Computed values

Q: What does transition-state theory on rev-vdW-DF2//r²SCAN+rVV10 give for the etch step *PH + HF(g) → F (on 1 Ga) + *PH-H (HF splitting its H-F bond; once the site has reacted with 1 HF) on bare (110) facet of GaP (1.25 nm² cell) (remark: not checked against measurements; a higher saddle may lie on the way)?
A: The lg(r/s⁻¹) per free surface site at 250 °C, starting from the gas at a pressure of 1 Torr is 0.4, the lg(r/s⁻¹) per free surface site at 600 °C, starting from the gas at a pressure of 1 Torr is 1.4, the base-10 logarithm of the forward rate constant in s⁻¹ at 25 °C, with the adsorbed state as the initial state is -6.8, the base-10 logarithm of the forward rate constant in s⁻¹ at 250 °C, with the adsorbed state as the initial state is 1.8 and the base-10 logarithm of the forward rate constant in s⁻¹ at 600 °C, with the adsorbed state as the initial state is 6.4.

Q: What does transition-state theory on HSE06-D3(BJ)//r²SCAN+rVV10 give for the ligand transfer F* + AlCl(CH3)2 → CH3* + AlFCl(CH3), which hands CH3 to a top Si atom (originally bonded to 3 N and 1 F) on β-Si3N4(0001) with 6.0 F and 6.0 NH per nm² (1.50 nm² cell) (remark: r2SCAN+rVV10 missed its lab check on barriers; a higher saddle may lie on the way)?
A: The lg(r/s⁻¹) per free surface site at 150 °C, starting from the gas at a pressure of 1 Torr is -12.5, the lg(r/s⁻¹) per free surface site at 250 °C, starting from the gas at a pressure of 1 Torr is -10.3, the lg(r/s⁻¹) per free surface site at 350 °C, starting from the gas at a pressure of 1 Torr is -8.9, the base-10 logarithm of the forward rate constant in s⁻¹ at 150 °C, with the adsorbed state as the initial state is -10.8, the base-10 logarithm of the forward rate constant in s⁻¹ at 250 °C, with the adsorbed state as the initial state is -6.6 and the base-10 logarithm of the forward rate constant in s⁻¹ at 350 °C, with the adsorbed state as the initial state is -3.7.

Task: estimate the transition-state theory on HSE06-D3(BJ)//r²SCAN+rVV10 with a ωB97M-V cluster correction result for the etch step (*O)3SiF + H2O(g) → (*O)2SiF(OH) + *OH (H2O breaking the Si-O back bond; biaxially strained by +2%) on (101) surface of α-cristobalite SiO2 with a single-silanol density of 4.9 nm⁻² (1.70 nm² cell) (remark: r2SCAN+rVV10 missed its lab check on barriers; a higher saddle may lie on the way).
Answer: log10 of the rate of passage through the TS in s⁻¹ per free site from the gas-phase reactant at 1 Torr and 25 °C -15.8, log10 of the rate of passage through the TS in s⁻¹ per free site from the gas-phase reactant at 1 Torr and 250 °C -8.2, log10 of the rate of passage through the TS in s⁻¹ per free site from the gas-phase reactant at 1 Torr and 600 °C -3.9, log10 of the forward rate constant (s⁻¹) at 25 °C, starting from the adsorbed reactant -15.5, log10 of the forward rate constant (s⁻¹) at 250 °C, starting from the adsorbed reactant -3.5 and log10 of the forward rate constant (s⁻¹) at 600 °C, starting from the adsorbed reactant 2.8

Q: What does transition-state theory on HSE06-D3(BJ)//r²SCAN+rVV10 give for the etch step (*Si)3SiCl + HF(g) → (*Si)2SiClF + *SiH (HF breaking the Si-Si back bond) on Si(111), with one H on each top Si atom (1.15 nm² cell) (remark: r2SCAN+rVV10 missed its lab check on barriers; other bonds change too)?
A: The log10 of the rate of passage through the TS in s⁻¹ per free site from the gas-phase reactant at 1 Torr and 25 °C is -29.5, the log10 of the rate of passage through the TS in s⁻¹ per free site from the gas-phase reactant at 1 Torr and 250 °C is -15.5, the log10 of the rate of passage through the TS in s⁻¹ per free site from the gas-phase reactant at 1 Torr and 600 °C is -8.0, the log10 of the forward rate constant (s⁻¹) at 25 °C, starting from the adsorbed reactant is -23.6 and the log10 of the forward rate constant (s⁻¹) at 250 °C, starting from the adsorbed reactant is -8.4.

Q: What does transition-state theory on r²SCAN+rVV10 give for the etch step (*C)3SiF + F(g) → (*C)2SiF2 + *C• (F• breaking the Si-C back bond, from the Si side) on 4H-SiC(0001), with one F on each top Si atom (0.98 nm² cell) (remark: this method missed its lab check on barriers; on the hexagonally stacked one of this polytype's two terraces; semilocal DFT tends to lower or remove radicals' barriers)?
A: The lg(r/s⁻¹) per free surface site at 25 °C, starting from the gas at a pressure of 1 Torr is -1.6, the lg(r/s⁻¹) per free surface site at 250 °C, starting from the gas at a pressure of 1 Torr is 0.7 and the lg(r/s⁻¹) per free surface site at 600 °C, starting from the gas at a pressure of 1 Torr is 2.0.

Q: What does transition-state theory on HSE06-D3(BJ)//r²SCAN+rVV10 with a ωB97M-V cluster correction give for the etch step (*Ge)SiBr3 + H2O(g) → *GeH + SiBr3(OH)(g) (H2O breaking the last Si-Ge back bond) on Ge(111), with one H on each top Ge atom (1.25 nm² cell) (remark: r2SCAN+rVV10 missed its lab check on barriers)?
A: The log10 of the rate of passage through the TS in s⁻¹ per free site from the gas-phase reactant at 1 Torr and 25 °C is -26.0, the log10 of the rate of passage through the TS in s⁻¹ per free site from the gas-phase reactant at 1 Torr and 250 °C is -14.1, the log10 of the rate of passage through the TS in s⁻¹ per free site from the gas-phase reactant at 1 Torr and 600 °C is -7.6, the log10 of the forward rate constant (s⁻¹) at 25 °C, starting from the adsorbed reactant is -20.4 and the log10 of the forward rate constant (s⁻¹) at 250 °C, starting from the adsorbed reactant is -7.5.

Q: What does transition-state theory on HSE06-D3(BJ)//r²SCAN+rVV10 give for the etch step SF6(g) → 2 F (each on 2 Hf) + SF4 (on 1 O), with the surface's O-Hf formed, and Hf-O parted (SF6 breaking its S-F bond) on clean monoclinic HfO2(001) surface (1.06 nm² cell) (remark: not checked against measurements; the surface is metastable, as it has a lower form)?
A: The lg(r/s⁻¹) per free surface site at 25 °C, starting from the gas at a pressure of 1 Torr is -16.4, the lg(r/s⁻¹) per free surface site at 250 °C, starting from the gas at a pressure of 1 Torr is -7.8, the lg(r/s⁻¹) per free surface site at 600 °C, starting from the gas at a pressure of 1 Torr is -3.0, the base-10 logarithm of the forward rate constant in s⁻¹ at 25 °C, with the adsorbed state as the initial state is -10.7, the base-10 logarithm of the forward rate constant in s⁻¹ at 250 °C, with the adsorbed state as the initial state is -0.2 and the base-10 logarithm of the forward rate constant in s⁻¹ at 600 °C, with the adsorbed state as the initial state is 5.5.

Task: estimate the transition-state theory on HSE06-D3(BJ)//r²SCAN+rVV10 result for the ligand transfer F* + SOCl2 → Cl* + SOFCl, which hands Cl to a top Zr atom (originally bonded to 6 F) on β-phase ZrF4(-111) (1.80 nm² cell) (remark: r2SCAN+rVV10 missed its lab check on barriers; the barrier may be largely the molecule's release from another site).
Answer: lg(r/s⁻¹) per free surface site at 150 °C, starting from the gas at a pressure of 1 Torr -10.7, lg(r/s⁻¹) per free surface site at 250 °C, starting from the gas at a pressure of 1 Torr -8.7, lg(r/s⁻¹) per free surface site at 350 °C, starting from the gas at a pressure of 1 Torr -7.2, base-10 logarithm of the forward rate constant in s⁻¹ at 150 °C, with the adsorbed state as the initial state -6.8, base-10 logarithm of the forward rate constant in s⁻¹ at 250 °C, with the adsorbed state as the initial state -3.2 and base-10 logarithm of the forward rate constant in s⁻¹ at 350 °C, with the adsorbed state as the initial state -0.8